Compound  Symmetry  observed  Method  Result
RbCaCeCl6  P-31c  -  r2SCAN+U  E above hull 29 meV/atom; density 2.51 g/cm³
chopinite tribasic magnesium phosphate  P21/c  refractive index 1.544 (farringtonite, at 589 nm, middle principal value)  r2SCAN shifted to the HSE06 gap  real part of the refractive index at 589 nm with the electric field 35° off the a axis 1.58; refractive index at 589 nm at 35° to the c axis 1.61; real part of the refractive index for E ∥ b at 589 nm 1.61
RuCuZn6  Cmmm  -  DFT (r2SCAN)  ΔEf -0.09 eV/atom
Y2IrAu  P4/mmm  -  DFT (r2SCAN)  450 nm reflectance 34 %; 550 nm reflectance 38 %; 633 nm reflectance 48 %; 650 nm reflectance 52 %
ZnNiHfO4  Imma  -  r2SCAN+U  band gap pressure coefficient 23.0 meV/GPa; calculated volume deformation potential of the band gap aV -3.82 eV; calculated hydrostatic deformation potential of the lowest direct gap (dE/d ln V) -3.81 eV; log-log slope of magnetic moment versus volume 0.01; incompressibility K 166 GPa
Ba8Pt3Cu  R-3m  -  r2SCAN+rVV10  plasma energy 2.47 eV; Fermi-surface rms average of vF 4.10 ×10⁵ m/s; ρ·λ 34.7 ×10⁻¹⁶ Ω m²; ωp,min 2.30 eV; maximum plasma frequency 2.78 eV; resistivity × MFP along the best axis 27.4 ×10⁻¹⁶ Ω m²
C7H7IN2O3  P-1  -  r2SCAN+rVV10  single-crystal elastic constant C11 18.9 GPa; single-crystal elastic constant C12 10.4 GPa; single-crystal elastic constant C13 13.8 GPa; single-crystal elastic constant C22 28.0 GPa; single-crystal elastic constant C23 12.4 GPa; single-crystal elastic constant C33 41.5 GPa
PdCuZn2  Fm-3m  -  DFT (r2SCAN)  ε″ (interband, 3 eV) 4.2; ε″ (interband, 5 eV) 6.3
Pd3Zn4  Immm  -  DFT (r2SCAN)  ε″ (interband, 3 eV) 7.5; ε″ (interband, 5 eV) 6.6
Sc12Mg3Hf  P4/mmm  -  DFT (r2SCAN)  volume 24.4 Å^3/atom
MnTiNbSe4  P1  -  DFT (r2SCAN)  Mn-3d N(EF) per eV per Mn atom 0.041; Ti-3d N(EF) per eV per Ti atom 0.35; Nb-4d N(EF) per eV per Nb atom 0.36; Se-4p N(EF) per eV per Se atom 0.036
MnPt6Ge  P4/mmm  -  DFT (r2SCAN)  bulk elastic modulus 226 GPa
AuP2O6  C2/c  -  DFT (r2SCAN)  mean Bader basin volume V_Bader of Au 24.1 Å^3; mean Bader basin volume V_Bader of P 3.0 Å^3; mean Bader basin volume V_Bader of O 16.2 Å^3
Ba2PtAuN  P4/mmm  -  r2SCAN+rVV10  dNN(Pt–N) 1.91 Å; dNN(Ba–N) 2.85 Å; dNN(Ba–Au) 3.44 Å
K4GeBr6  P4/mnc  -  r2SCAN+rVV10  electron occupation of the 3p subshell per potassium atom 6.0; band center ε_3p − E_VBM of occupied K states -13.06 eV; electron occupation of the 4s subshell per germanium atom 1.9; band center ε_4s − E_VBM of occupied Ge states -6.22 eV; electron occupation of the 4p subshell per germanium atom 1.7; electron occupation of the 4p subshell per bromine atom 5.6
CaSc2Ga6  Immm  -  DFT (r2SCAN)  average interband ε₂ between 800 and 2500 nm 16
RbZnI3  Cmc21  -  hybrid DFT (HSE06)  calculated energy gap 4.06 eV
CH5SeSBr3  P1  -  r2SCAN with spin–orbit coupling  spin-splitting energy ΔE (VB) 22 meV; valence-band spin-splitting strength αv 0.98 eV Å; magnitude of the conduction-band spin splitting 5 meV; SOC-induced spin-splitting parameter α (conduction band) 0.55 eV Å
scandium(III) oxide  R-3  -  DFT (r2SCAN)  ΔE(VB1–VB2) 0.00 eV
CsLiOsH6  Cm  -  DFT (r2SCAN)  me* 0.40 m0
Ti5Sb3  P63/mcm  -  DFT (r2SCAN)  electronic density of states N(EF) with SO coupling 0.68 per eV per atom
Li2MnV(PO4)2  P21/m  -  r2SCAN+U  volume 10.6 Å^3/atom
CrHPO3·2H2O  P212121  -  r2SCAN+U  modulus of rigidity (G) 17.2 GPa; Young's modulus 46.1 GPa; Poisson's ratio 0.34; density 2.40 g/cm³; incompressibility K 46.9 GPa; universal elastic anisotropy index 0.84
FrSb(AsO4)2  P-3  -  DFT (r2SCAN)  electron occupation of the 4p subshell per arsenic atom 1.2; band center ε_4p − E_VBM of occupied As states -4.54 eV; electron occupation of the 2p subshell per oxygen atom 5.0; band center ε_2p − E_VBM of occupied O states -2.28 eV